DFT results

LiAgAl2Se4 (I-4) | r²SCAN | m$_e$* 0.21 mₑ
L12 Pt$_3$Sn, -1% isotropic strain within the (001) plane | HSE (remark: without LO-TO splitting) | highest Γ-point phonon frequency 181 cm-1